Calculated properties

DFT (r2SCAN) gives a tetragonal InSnTa$_2$V$_4$(211) slab [P4/mmm] a WF of 3.88 eV.

DFT (r2SCAN) gives orthorhombic Sr$_3$Te$_5$W [Pmmm] a cell volume per atom of 33.9 Å³ per atom.